1. CoFe (P2/c, No. 13), (001) slab, 8.0-Å-thick slab: PET-OMat-S (machine-learned potential) γ_surf 2.55 J m⁻²
2. GaAlP2 (P3m1, No. 156), (11-20) slab, 9.7-Å-thick slab: DFT-PBE γ_surf 0.73 J m⁻²